Na2TiSnF8 (No. 65)
functional: r2SCAN
EFG Vzz (Na): -0.54 ×10²¹ V/m²
quadrupole asymmetry parameter for sodium: 0.32
size of the Na NMR quadrupolar coupling CQ: 1.37 MHz
highest zero-field quadrupole resonance frequency of the Na nuclei: 0.696 MHz
EFG Vzz (Ti): 1.86 ×10²¹ V/m²
quadrupole asymmetry parameter for titanium: 0.75

Na3Nd2YTe6 (No. 12)
functional: r2SCAN+rVV10
electron effective mass m*: 0.45 m_0

EuAcPd4 (No. 216)
functional: r2SCAN
Ac 5f orbital occupancy per atom: 0.4
DOS-weighted average of E − EF over occupied Ac 5f states: -2.57 eV
Pd 4d orbital occupancy per atom: 9.3
DOS-weighted average of E − EF over occupied Pd 4d states: -2.89 eV

Pd14CuBi (No. 38)
functional: r2SCAN
Bi 6p orbital occupancy per atom: 3.0
DOS-weighted average of E − EF over occupied Bi 6p states: -4.80 eV

C25H31O2Rh (No. 1)
functional: r2SCAN+rVV10 shifted to the HSE06 gap
refractive index at 589 nm for light polarized at 47° to b: 1.68
index of refraction at 39° to the a-axis for a wavelength of 589 nm: 1.86
n at 589 nm along the indicatrix axis 51° from the crystallographic c axis: 1.91

Li2CaMg10 (No. 69)
functional: r2SCAN
EFG Vzz (Li): -0.02 ×10²¹ V/m²

BaIrZnAl2 (P4/mmm)
functional: r2SCAN
ε2 at 0.5 eV excluding the intraband (Drude) term: 4.2
ε2 at 0.75 eV excluding the intraband (Drude) term: 5.6
ε2 at 1 eV excluding the intraband (Drude) term: 5.9
ε2 at 1.25 eV excluding the intraband (Drude) term: 6.0
ε2 at 1.5 eV excluding the intraband (Drude) term: 8.6
ε2 at 2 eV excluding the intraband (Drude) term: 12

Mg2Pd9Zn (No. 123)
functional: r2SCAN
ε1 at 633 nm: -6.2
imaginary part of the relative permittivity at 633 nm: 17

NiRh2Zn8 (No. 71)
functional: r2SCAN
average volume of nickel atoms by Bader partitioning: 13.4 Å^3
average volume of rhodium atoms by Bader partitioning: 17.8 Å^3
average volume of zinc atoms by Bader partitioning: 12.6 Å^3

Pb4Bi2S7 (No. 166)
functional: r2SCAN+rVV10
electron effective mass m*: 0.31 m_0

La3Zn2Ge4 (No. 12)
functional: r2SCAN
La 5d orbital occupancy per atom: 2.2
DOS-weighted average of E − EF over occupied La 5d states: -2.51 eV
La 4f orbital occupancy per atom: 0.2
DOS-weighted average of E − EF over occupied La 4f states: -1.72 eV
Zn 3d orbital occupancy per atom: 9.9
DOS-weighted average of E − EF over occupied Zn 3d states: -7.73 eV

Sr2FePaO6 (Fm-3m)
functional: r2SCAN+U
spacing between the uppermost valence band and the next one of like spin: 0.00 eV

Sc2ZnAl9 (No. 123)
functional: r2SCAN
L* value: 87
CIE a*: 0.00
b*: 1
CIE 1976 a,b chroma: 1

Ti3MoZn (No. 63)
functional: r2SCAN
resistivity–mean free path product along the worst axis: 27.7 ×10⁻¹⁶ Ω m²

LiScMgPt (No. 216)
functional: r2SCAN
N(EF) with SOC: 0.92 per eV per atom
spin-orbit-corrected cohesive energy E_coh: 3.83 eV per atom

Rb2UTa3O12 (No. 166)
functional: r2SCAN
N(EF) with SOC: 0.39 per eV per atom

Y8As4P3S (No. 166)
functional: r2SCAN
formation energy per atom: -1.9 eV per atom

ZrPd5In4 (No. 123)
functional: r2SCAN
volume: 18 A^3/atom

LaCoTeO6 (No. 149)
functional: r2SCAN+U
electron effective mass in the ab plane: 3.1 m_0
effective electron mass in the c direction: 13 m_0

HfV2O6 (No. 8)
functional: r2SCAN+U
Hf 5d orbital occupancy per atom: 1.6
band center ε_5d − E_VBM of occupied Hf states: -4.94 eV
V 3d orbital occupancy per atom: 2.9
band center ε_3d − E_VBM of occupied V states: -3.78 eV
O 2p orbital occupancy per atom: 4.9
band center ε_2p − E_VBM of occupied O states: -4.10 eV

C6H8N4S (C2/c)
functional: r2SCAN+rVV10
hole effective mass mh* at 11° from the (001) normal: 6.2 m_0
mh* (11° from a): 10 m_0
hole mass along the b-axis: 18 m_0

Ba8Sb4OF2 (I4/mmm)
functional: r2SCAN+rVV10
first-order pressure coefficient of the electronic gap: -39.9 meV/GPa
calculated band gap volume deformation potential: 1.60 eV
calculated change in the smallest direct energy gap per unit volumetric strain: 1.60 eV
bulk modulus B: 40.1 GPa

HfZrRh (No. 129)
functional: r2SCAN
Hf–Rh nearest-neighbor distance: 2.83 Å
Zr–Rh nearest-neighbor distance: 2.85 Å

Ba2Au3InGe4 (No. 115)
functional: r2SCAN
N(EF) with SOC: 0.32 per eV per atom